Relaxed structures from a DFT study of the step O-H* + HfCl4 → O-HfCl3* + HCl on hydroxylated monoclinic ZrO2(001), with 7.5 bridging OH per nm²

They can include metastable forms, forms that only their symmetry keeps from distorting, and reference structures, such as a clean host or a free molecule. Many lattices were held, and may come from another functional. Learned potentials proposed many of the starting structures, and made any amorphous part.

A slab (16 H, 72 O and 32 Zr atoms), relaxed in r2SCAN+rVV10 with the first 36 atoms held:
120
Lattice="10.2553 0 0 0 10.4642 0 0 0 22" pbc="T T F"
H 3.344 1.965 4.751
H 8.471 1.965 4.751
H 3.344 7.197 4.75
H 8.47 7.197 4.752
O 3.894 1.322 5.206
O 9.021 1.323 5.207
O 3.893 6.554 5.206
O 9.021 6.554 5.207
H 0.603 0.282 5.307
H 5.73 0.278 5.312
H 0.602 5.511 5.311
H 5.73 5.51 5.311
O 4.349 3.903 5.533
O 9.478 3.904 5.533
O 4.349 9.136 5.533
O 9.477 9.136 5.533
O 1.222 0.825 5.826
O 6.349 0.824 5.828
O 1.222 6.057 5.827
O 6.349 6.056 5.827
Zr 3.026 5.014 6.452
Zr 8.153 5.014 6.452
Zr 3.026 10.246 6.452
Zr 8.154 10.246 6.452
Zr 5.121 2.435 6.68
Zr 10.249 2.435 6.68
Zr 5.122 7.667 6.68
Zr 10.249 7.667 6.68
O 1.74 3.493 6.997
O 6.868 3.492 6.996
O 1.74 8.725 6.997
O 6.868 8.724 6.997
O 3.649 1.244 7.786
O 8.777 1.244 7.787
O 3.649 6.476 7.786
O 8.777 6.476 7.787
O 4.07 3.926 8.089
O 9.197 3.926 8.089
O 4.07 9.158 8.089
O 9.197 9.158 8.089
O 0.862 1.639 8.593
O 5.989 1.639 8.594
O 0.862 6.871 8.594
O 5.989 6.871 8.594
Zr 2.497 2.801 8.99
Zr 7.625 2.801 8.991
Zr 2.497 8.034 8.99
Zr 7.625 8.034 8.99
Zr 4.758 0.226 9.427
Zr 9.886 0.226 9.427
Zr 4.758 5.458 9.427
Zr 9.886 5.458 9.427
O 1.311 4.281 9.747
O 6.438 4.281 9.747
O 1.311 9.513 9.748
O 6.439 9.513 9.747
O 3.187 1.337 10.379
O 8.314 1.337 10.379
O 3.187 6.57 10.379
O 8.314 6.569 10.379
O 3.66 3.879 10.675
O 8.787 3.878 10.675
O 3.66 9.111 10.674
O 8.787 9.11 10.674
O 0.404 0.93 11.317
O 5.531 0.93 11.317
O 0.404 6.163 11.317
O 5.531 6.163 11.317
Zr 2.092 4.992 11.629
Zr 7.22 4.992 11.629
Zr 2.093 10.224 11.629
Zr 7.22 10.224 11.629
Zr 4.347 2.423 12.065
Zr 9.475 2.423 12.065
Zr 4.347 7.655 12.065
Zr 9.475 7.655 12.065
O 0.873 3.559 12.444
O 6.001 3.559 12.444
O 0.874 8.791 12.444
O 6.001 8.791 12.444
O 2.768 1.296 12.976
O 7.896 1.296 12.976
O 2.769 6.528 12.976
O 7.896 6.528 12.976
O 3.213 3.981 13.258
O 8.34 3.981 13.258
O 3.213 9.213 13.258
O 8.341 9.213 13.258
O 5.079 1.764 14.081
O 10.206 1.764 14.08
O 5.079 6.996 14.081
O 10.207 6.996 14.081
Zr 1.719 2.783 14.367
Zr 6.847 2.783 14.367
Zr 1.719 8.016 14.367
Zr 6.847 8.015 14.367
Zr 3.806 0.221 14.612
Zr 8.934 0.221 14.612
Zr 3.806 5.453 14.612
Zr 8.934 5.453 14.612
O 0.508 4.427 15.182
O 5.636 4.427 15.182
O 0.509 9.66 15.181
O 5.636 9.659 15.181
O 2.472 1.322 15.541
O 7.6 1.322 15.541
O 2.473 6.555 15.541
O 7.601 6.554 15.541
H 1.126 4.995 15.679
H 6.254 4.996 15.678
H 1.127 10.231 15.675
H 6.254 10.228 15.677
O 2.955 3.897 15.838
O 8.083 3.898 15.838
O 2.955 9.13 15.838
O 8.083 9.13 15.838
H 3.495 3.25 16.299
H 8.622 3.249 16.299
H 3.496 8.481 16.297
H 8.622 8.481 16.299

A slab (16 H, 72 O and 32 Zr atoms), relaxed in rev-vdW-DF2 with the first 36 atoms held:
120
Lattice="10.2553 0 0 0 10.4642 0 0 0 22" pbc="T T F"
H 3.344 1.965 4.751
H 8.471 1.965 4.751
H 3.344 7.197 4.75
H 8.47 7.197 4.752
O 3.894 1.322 5.206
O 9.021 1.323 5.207
O 3.893 6.554 5.206
O 9.021 6.554 5.207
H 0.603 0.282 5.307
H 5.73 0.278 5.312
H 0.602 5.511 5.311
H 5.73 5.51 5.311
O 4.349 3.903 5.533
O 9.478 3.904 5.533
O 4.349 9.136 5.533
O 9.477 9.136 5.533
O 1.222 0.825 5.826
O 6.349 0.824 5.828
O 1.222 6.057 5.827
O 6.349 6.056 5.827
Zr 3.026 5.014 6.452
Zr 8.153 5.014 6.452
Zr 3.026 10.246 6.452
Zr 8.154 10.246 6.452
Zr 5.121 2.435 6.68
Zr 10.249 2.435 6.68
Zr 5.122 7.667 6.68
Zr 10.249 7.667 6.68
O 1.74 3.493 6.997
O 6.868 3.492 6.996
O 1.74 8.725 6.997
O 6.868 8.724 6.997
O 3.649 1.244 7.786
O 8.777 1.244 7.787
O 3.649 6.476 7.786
O 8.777 6.476 7.787
O 4.074 3.926 8.097
O 9.202 3.926 8.097
O 4.074 9.158 8.096
O 9.202 9.158 8.097
O 0.863 1.636 8.601
O 5.99 1.637 8.601
O 0.862 6.868 8.601
O 5.99 6.868 8.601
Zr 2.499 2.804 9.001
Zr 7.626 2.803 9.001
Zr 2.499 8.036 9
Zr 7.626 8.036 9.001
Zr 4.755 0.228 9.44
Zr 9.883 0.228 9.44
Zr 4.755 5.46 9.44
Zr 9.883 5.46 9.44
O 1.308 4.278 9.764
O 6.436 4.278 9.764
O 1.308 9.51 9.764
O 6.436 9.511 9.764
O 3.18 1.337 10.398
O 8.307 1.337 10.398
O 3.18 6.569 10.398
O 8.307 6.569 10.398
O 3.662 3.878 10.694
O 8.79 3.877 10.694
O 3.662 9.11 10.694
O 8.79 9.109 10.694
O 0.402 0.934 11.336
O 5.529 0.934 11.336
O 0.402 6.166 11.336
O 5.53 6.166 11.336
Zr 2.091 4.99 11.653
Zr 7.219 4.99 11.653
Zr 2.091 10.222 11.653
Zr 7.219 10.222 11.653
Zr 4.34 2.419 12.094
Zr 9.468 2.419 12.094
Zr 4.34 7.651 12.094
Zr 9.468 7.651 12.094
O 0.867 3.564 12.477
O 5.995 3.564 12.477
O 0.867 8.796 12.477
O 5.995 8.796 12.477
O 2.757 1.295 13.01
O 7.884 1.295 13.01
O 2.757 6.527 13.01
O 7.885 6.527 13.01
O 3.211 3.98 13.291
O 8.339 3.98 13.291
O 3.212 9.212 13.291
O 8.339 9.212 13.291
O 5.073 1.764 14.115
O 10.2 1.764 14.115
O 5.073 6.996 14.115
O 10.2 6.996 14.116
Zr 1.713 2.789 14.407
Zr 6.841 2.789 14.407
Zr 1.713 8.021 14.407
Zr 6.841 8.021 14.407
Zr 3.8 0.221 14.653
Zr 8.927 0.221 14.653
Zr 3.8 5.453 14.653
Zr 8.927 5.453 14.653
O 0.506 4.431 15.231
O 5.633 4.432 15.231
O 0.506 9.665 15.23
O 5.634 9.664 15.23
O 2.462 1.322 15.591
O 7.59 1.322 15.591
O 2.462 6.555 15.591
O 7.59 6.554 15.591
H 1.131 5.009 15.731
H 6.259 5.01 15.731
H 1.132 10.244 15.729
H 6.259 10.242 15.73
O 2.955 3.896 15.886
O 8.083 3.896 15.886
O 2.956 9.128 15.886
O 8.083 9.128 15.886
H 3.496 3.24 16.357
H 8.624 3.24 16.357
H 3.497 8.472 16.356
H 8.624 8.472 16.357

A slab (16 H, 72 O and 32 Zr atoms), relaxed in PBEsol with the first 36 atoms held:
120
Lattice="10.2553 0 0 0 10.4642 0 0 0 22" pbc="T T F"
H 3.344 1.965 4.751
H 8.471 1.965 4.751
H 3.344 7.197 4.75
H 8.47 7.197 4.752
O 3.894 1.322 5.206
O 9.021 1.323 5.207
O 3.893 6.554 5.206
O 9.021 6.554 5.207
H 0.603 0.282 5.307
H 5.73 0.278 5.312
H 0.602 5.511 5.311
H 5.73 5.51 5.311
O 4.349 3.903 5.533
O 9.478 3.904 5.533
O 4.349 9.136 5.533
O 9.477 9.136 5.533
O 1.222 0.825 5.826
O 6.349 0.824 5.828
O 1.222 6.057 5.827
O 6.349 6.056 5.827
Zr 3.026 5.014 6.452
Zr 8.153 5.014 6.452
Zr 3.026 10.246 6.452
Zr 8.154 10.246 6.452
Zr 5.121 2.435 6.68
Zr 10.249 2.435 6.68
Zr 5.122 7.667 6.68
Zr 10.249 7.667 6.68
O 1.74 3.493 6.997
O 6.868 3.492 6.996
O 1.74 8.725 6.997
O 6.868 8.724 6.997
O 3.649 1.244 7.786
O 8.777 1.244 7.787
O 3.649 6.476 7.786
O 8.777 6.476 7.787
O 4.063 3.933 8.079
O 9.191 3.933 8.079
O 4.063 9.165 8.079
O 9.191 9.165 8.079
O 0.849 1.658 8.593
O 5.976 1.658 8.593
O 0.849 6.89 8.593
O 5.976 6.89 8.593
Zr 2.489 2.819 8.978
Zr 7.617 2.819 8.978
Zr 2.489 8.051 8.978
Zr 7.617 8.051 8.978
Zr 4.741 0.24 9.416
Zr 9.869 0.24 9.417
Zr 4.741 5.472 9.416
Zr 9.869 5.472 9.417
O 1.296 4.3 9.722
O 6.424 4.3 9.721
O 1.296 9.532 9.722
O 6.424 9.532 9.722
O 3.168 1.347 10.366
O 8.296 1.348 10.366
O 3.168 6.58 10.366
O 8.296 6.58 10.366
O 3.635 3.883 10.648
O 8.763 3.883 10.648
O 3.635 9.116 10.648
O 8.763 9.116 10.648
O 0.373 0.926 11.305
O 5.501 0.926 11.306
O 0.373 6.158 11.305
O 5.501 6.158 11.305
Zr 2.066 4.994 11.599
Zr 7.194 4.994 11.599
Zr 2.066 10.226 11.599
Zr 7.194 10.226 11.599
Zr 4.312 2.422 12.042
Zr 9.439 2.422 12.042
Zr 4.312 7.654 12.042
Zr 9.439 7.654 12.042
O 0.849 3.55 12.4
O 5.977 3.55 12.4
O 0.849 8.782 12.4
O 5.977 8.782 12.4
O 2.73 1.304 12.947
O 7.858 1.304 12.947
O 2.73 6.536 12.947
O 7.858 6.536 12.947
O 3.175 3.995 13.218
O 8.303 3.995 13.218
O 3.175 9.227 13.218
O 8.303 9.227 13.218
O 5.027 1.794 14.056
O 10.155 1.794 14.056
O 5.027 7.026 14.056
O 10.155 7.026 14.056
Zr 1.673 2.811 14.324
Zr 6.801 2.811 14.324
Zr 1.673 8.043 14.324
Zr 6.801 8.043 14.324
Zr 3.754 0.241 14.571
Zr 8.882 0.241 14.571
Zr 3.754 5.473 14.571
Zr 8.882 5.473 14.571
O 0.473 4.47 15.114
O 5.601 4.47 15.114
O 0.473 9.702 15.114
O 5.601 9.702 15.114
O 2.41 1.335 15.501
O 7.538 1.335 15.501
O 2.41 6.568 15.502
O 7.538 6.568 15.502
H 1.112 5.089 15.558
H 6.239 5.089 15.558
H 1.111 10.321 15.559
H 6.239 10.321 15.558
O 2.911 3.914 15.783
O 8.039 3.914 15.783
O 2.911 9.146 15.783
O 8.039 9.146 15.783
H 3.44 3.241 16.244
H 8.568 3.241 16.245
H 3.44 8.473 16.244
H 8.568 8.473 16.245

A slab (3 Cl, 15 H, 1 Hf, 72 O and 32 Zr atoms), relaxed in r2SCAN+rVV10 with the first 36 atoms held:
123
Lattice="10.2553 0 0 0 10.4642 0 0 0 24" pbc="T T F"
H 3.344 1.965 4.751
H 8.471 1.965 4.751
H 3.344 7.197 4.75
H 8.47 7.197 4.752
O 3.894 1.322 5.206
O 9.021 1.323 5.207
O 3.894 6.554 5.206
O 9.021 6.554 5.206
H 0.603 0.282 5.307
H 5.73 0.278 5.312
H 0.602 5.511 5.311
H 5.73 5.51 5.311
O 4.349 3.903 5.533
O 9.478 3.904 5.533
O 4.349 9.136 5.533
O 9.477 9.136 5.533
O 1.222 0.825 5.826
O 6.349 0.824 5.828
O 1.222 6.057 5.827
O 6.349 6.056 5.827
Zr 3.026 5.014 6.452
Zr 8.153 5.014 6.452
Zr 3.026 10.246 6.452
Zr 8.154 10.246 6.452
Zr 5.121 2.435 6.68
Zr 10.249 2.435 6.68
Zr 5.122 7.667 6.68
Zr 10.249 7.667 6.68
O 1.74 3.493 6.997
O 6.868 3.492 6.996
O 1.74 8.725 6.997
O 6.868 8.724 6.996
O 3.649 1.244 7.786
O 8.777 1.244 7.787
O 3.649 6.476 7.786
O 8.777 6.476 7.786
O 4.069 3.925 8.097
O 9.196 3.925 8.092
O 4.069 9.158 8.088
O 9.197 9.156 8.087
O 0.864 1.638 8.591
O 5.989 1.643 8.592
O 0.863 6.868 8.589
O 5.987 6.873 8.599
Zr 2.497 2.801 8.996
Zr 7.621 2.807 8.995
Zr 2.496 8.034 8.989
Zr 7.626 8.035 8.991
Zr 4.759 0.228 9.422
Zr 9.885 0.225 9.424
Zr 4.764 5.456 9.435
Zr 9.889 5.458 9.424
O 6.44 9.517 9.742
O 1.316 4.283 9.751
O 6.442 4.285 9.757
O 1.305 9.507 9.75
O 3.19 1.339 10.377
O 8.313 1.341 10.382
O 3.188 6.574 10.388
O 8.32 6.569 10.378
O 3.66 3.883 10.7
O 8.79 3.882 10.684
O 3.657 9.119 10.666
O 8.786 9.112 10.668
O 0.402 0.932 11.306
O 5.534 0.932 11.311
O 0.418 6.167 11.305
O 5.527 6.156 11.332
Zr 2.087 4.985 11.638
Zr 2.094 10.235 11.626
Zr 7.22 10.221 11.627
Zr 7.233 4.996 11.655
Zr 4.335 7.663 12.049
Zr 4.363 2.416 12.081
Zr 9.462 2.415 12.062
Zr 9.468 7.643 12.059
O 0.893 3.532 12.43
O 5.994 8.784 12.429
O 6.019 3.558 12.458
O 0.869 8.801 12.466
O 2.778 1.288 12.969
O 7.895 1.295 12.979
O 2.759 6.523 12.998
O 7.917 6.533 12.971
O 3.202 9.211 13.247
O 8.334 9.213 13.242
O 3.225 3.97 13.31
O 8.367 3.991 13.288
O 10.211 1.712 14.043
O 10.218 6.982 14.04
O 5.097 1.752 14.074
O 5.035 7.005 14.059
Zr 1.697 8.021 14.332
Zr 1.645 2.782 14.368
Zr 6.883 2.767 14.387
Zr 6.84 8.002 14.356
Zr 3.812 0.227 14.61
Zr 8.928 0.186 14.622
Zr 3.876 5.441 14.57
Zr 8.965 5.45 14.697
O 0.566 4.407 15.156
O 5.634 4.421 15.161
O 0.517 9.645 15.169
O 5.631 9.656 15.173
O 7.583 1.269 15.541
O 2.529 1.378 15.539
O 7.417 6.457 15.459
H 6.27 5.065 15.562
O 2.422 6.436 15.594
H 1.114 10.149 15.75
H 6.257 10.232 15.656
O 8.106 3.853 15.84
O 2.946 9.066 15.783
O 8.101 9.051 15.797
O 2.986 3.93 15.964
H 3.476 3.24 16.429
H 8.609 8.454 16.36
H 8.585 3.326 16.492
H 3.357 8.551 16.482
Hf 1.468 5.093 16.91
Cl 9.838 6.587 17.217
Cl 0.55 3.127 17.966
Cl 2.958 5.756 18.65

A slab (3 Cl, 15 H, 1 Hf, 72 O and 32 Zr atoms), relaxed in rev-vdW-DF2 with the first 36 atoms held:
123
Lattice="10.2553 0 0 0 10.4642 0 0 0 24" pbc="T T F"
H 3.344 1.965 4.751
H 8.471 1.965 4.751
H 3.344 7.197 4.75
H 8.47 7.197 4.752
O 3.894 1.322 5.206
O 9.021 1.323 5.207
O 3.894 6.554 5.206
O 9.021 6.554 5.206
H 0.603 0.282 5.307
H 5.73 0.278 5.312
H 0.602 5.511 5.311
H 5.73 5.51 5.311
O 4.349 3.903 5.533
O 9.478 3.904 5.533
O 4.349 9.136 5.533
O 9.477 9.136 5.533
O 1.222 0.825 5.826
O 6.349 0.824 5.828
O 1.222 6.057 5.827
O 6.349 6.056 5.827
Zr 3.026 5.014 6.452
Zr 8.153 5.014 6.452
Zr 3.026 10.246 6.452
Zr 8.154 10.246 6.452
Zr 5.121 2.435 6.68
Zr 10.249 2.435 6.68
Zr 5.122 7.667 6.68
Zr 10.249 7.667 6.68
O 1.74 3.493 6.997
O 6.868 3.492 6.996
O 1.74 8.725 6.997
O 6.868 8.724 6.996
O 3.649 1.244 7.786
O 8.777 1.244 7.787
O 3.649 6.476 7.786
O 8.777 6.476 7.786
O 4.074 3.925 8.105
O 9.201 3.924 8.1
O 4.074 9.157 8.095
O 9.203 9.156 8.094
O 0.867 1.632 8.598
O 5.992 1.637 8.6
O 0.866 6.863 8.596
O 5.99 6.867 8.607
Zr 2.499 2.801 9.005
Zr 7.623 2.807 9.005
Zr 2.498 8.034 8.998
Zr 7.628 8.035 9.001
Zr 4.758 0.229 9.436
Zr 9.884 0.226 9.437
Zr 4.763 5.457 9.449
Zr 9.887 5.459 9.437
O 1.314 4.277 9.768
O 6.441 4.279 9.775
O 1.302 9.5 9.768
O 6.437 9.51 9.76
O 3.184 1.337 10.393
O 8.308 1.339 10.397
O 3.183 6.573 10.402
O 8.315 6.568 10.394
O 3.665 3.88 10.719
O 8.795 3.881 10.704
O 3.66 9.117 10.686
O 8.79 9.11 10.688
O 0.403 0.936 11.326
O 5.535 0.935 11.331
O 0.419 6.17 11.324
O 5.53 6.16 11.351
Zr 2.093 10.233 11.65
Zr 2.088 4.983 11.66
Zr 7.234 4.994 11.678
Zr 7.221 10.219 11.651
Zr 4.359 2.412 12.107
Zr 9.459 2.413 12.089
Zr 9.465 7.64 12.086
Zr 4.333 7.661 12.076
O 0.887 3.54 12.465
O 6.016 3.562 12.489
O 0.865 8.806 12.5
O 5.991 8.79 12.464
O 2.771 1.287 12.999
O 7.887 1.296 13.01
O 2.753 6.522 13.024
O 7.911 6.533 13.003
O 3.226 3.967 13.342
O 8.371 3.991 13.322
O 3.204 9.21 13.279
O 8.337 9.213 13.274
O 10.21 1.71 14.078
O 5.095 1.751 14.108
O 5.033 7.007 14.093
O 10.219 6.976 14.077
Zr 1.646 2.787 14.406
Zr 6.878 2.774 14.424
Zr 1.696 8.023 14.371
Zr 6.84 8.006 14.396
Zr 3.812 0.223 14.649
Zr 3.871 5.441 14.607
Zr 8.926 0.186 14.659
Zr 8.969 5.444 14.739
O 0.565 4.397 15.213
O 5.635 4.429 15.205
O 0.52 9.65 15.219
O 5.637 9.663 15.224
O 7.406 6.446 15.503
O 7.568 1.262 15.585
O 2.522 1.376 15.586
H 6.283 5.098 15.587
O 2.418 6.439 15.635
H 6.272 10.266 15.686
O 8.115 9.041 15.838
O 2.956 9.062 15.827
H 1.128 10.174 15.789
O 8.114 3.842 15.884
O 2.992 3.928 16.014
H 8.626 8.446 16.418
H 3.495 3.231 16.476
H 3.366 8.544 16.539
H 8.582 3.315 16.559
Hf 1.47 5.094 16.979
Cl 9.829 6.588 17.271
Cl 0.554 3.148 18.07
Cl 2.979 5.794 18.695

A slab (3 Cl, 15 H, 1 Hf, 72 O and 32 Zr atoms), relaxed in PBEsol with the first 36 atoms held:
123
Lattice="10.2553 0 0 0 10.4642 0 0 0 24" pbc="T T F"
H 3.344 1.965 4.751
H 8.471 1.965 4.751
H 3.344 7.197 4.75
H 8.47 7.197 4.752
O 3.894 1.322 5.206
O 9.021 1.323 5.207
O 3.894 6.554 5.206
O 9.021 6.554 5.206
H 0.603 0.282 5.307
H 5.73 0.278 5.312
H 0.602 5.511 5.311
H 5.73 5.51 5.311
O 4.349 3.903 5.533
O 9.478 3.904 5.533
O 4.349 9.136 5.533
O 9.477 9.136 5.533
O 1.222 0.825 5.826
O 6.349 0.824 5.828
O 1.222 6.057 5.827
O 6.349 6.056 5.827
Zr 3.026 5.014 6.452
Zr 8.153 5.014 6.452
Zr 3.026 10.246 6.452
Zr 8.154 10.246 6.452
Zr 5.121 2.435 6.68
Zr 10.249 2.435 6.68
Zr 5.122 7.667 6.68
Zr 10.249 7.667 6.68
O 1.74 3.493 6.997
O 6.868 3.492 6.996
O 1.74 8.725 6.997
O 6.868 8.724 6.996
O 3.649 1.244 7.786
O 8.777 1.244 7.787
O 3.649 6.476 7.786
O 8.777 6.476 7.786
O 4.062 3.932 8.086
O 9.19 3.931 8.079
O 4.063 9.164 8.075
O 9.192 9.162 8.074
O 0.853 1.654 8.588
O 5.976 1.661 8.591
O 0.852 6.884 8.586
O 5.974 6.891 8.598
Zr 2.49 2.816 8.982
Zr 7.614 2.822 8.981
Zr 2.489 8.049 8.974
Zr 7.619 8.05 8.977
Zr 4.742 0.24 9.41
Zr 9.869 0.237 9.41
Zr 4.747 5.468 9.424
Zr 9.872 5.47 9.411
O 1.3 4.297 9.725
O 6.43 4.303 9.727
O 1.291 9.522 9.722
O 6.425 9.534 9.712
O 3.17 1.346 10.362
O 8.294 1.346 10.364
O 3.169 6.581 10.372
O 8.301 6.575 10.362
O 3.632 9.121 10.637
O 8.761 9.114 10.637
O 3.634 3.885 10.671
O 8.767 3.884 10.654
O 0.373 0.927 11.29
O 5.5 0.921 11.299
O 5.496 6.146 11.32
O 0.388 6.161 11.288
Zr 2.061 4.984 11.606
Zr 7.208 4.994 11.622
Zr 2.067 10.234 11.593
Zr 7.193 10.222 11.592
Zr 9.427 2.411 12.032
Zr 9.432 7.64 12.028
Zr 4.3 7.66 12.021
Zr 4.325 2.412 12.053
O 0.862 3.526 12.387
O 5.997 3.539 12.4
O 0.841 8.791 12.417
O 5.971 8.768 12.377
O 2.736 1.293 12.937
O 7.857 1.304 12.943
O 7.882 6.54 12.941
O 2.717 6.529 12.965
O 8.327 4.004 13.242
O 3.163 9.223 13.204
O 8.294 9.227 13.196
O 3.184 3.981 13.271
O 10.163 1.728 14.014
O 5.043 1.783 14.04
O 4.977 7.038 14.028
O 10.172 7.002 14.006
Zr 1.594 2.811 14.323
Zr 6.832 2.795 14.334
Zr 1.65 8.042 14.282
Zr 6.785 8.031 14.309
Zr 3.821 5.463 14.529
Zr 3.763 0.249 14.563
Zr 8.87 0.203 14.574
Zr 8.906 5.472 14.651
O 0.505 4.422 15.092
O 5.602 4.478 15.065
O 0.47 9.67 15.108
O 5.604 9.712 15.093
H 6.26 5.181 15.401
O 7.327 6.455 15.406
O 7.494 1.261 15.485
O 2.488 1.413 15.502
H 6.254 10.36 15.49
O 2.368 6.463 15.56
H 1.099 10.219 15.635
O 2.906 9.092 15.713
O 8.066 9.051 15.734
O 8.06 3.857 15.773
O 2.929 3.959 15.924
H 8.589 8.438 16.288
H 3.365 3.195 16.351
H 8.551 3.357 16.455
H 3.234 8.61 16.49
Hf 1.396 5.116 16.853
Cl 9.735 6.581 17.131
Cl 0.446 3.171 17.906
Cl 2.782 5.788 18.659
